First-principles data

formula	space group	case	method	result	lab value
S5 Se1 Sn3	R3	-	LDA	direction-averaged hole mass m$_{h}$ (harmonic mean) 1.049 m_e	-
Mg2 O4 Si1	P$\bar{3}$m1	+2.4% uniaxial strain along [11-20]	r2SCAN	static relative permittivity 8.1	unstrained Mg2 O4 Si1 (forsterite, Pnma): static permittivity = 6.2 (298 K)
Cd4 Hg2 S3 Se1 Te2	Cm	-	PBEsol	average volume per atom 28.4 Å³/atom	-
Ba3 Bi2 Ca2 O2	P$\bar{4}$m2	-	PBEsol	E$_{form}$ -1.67 eV/atom	-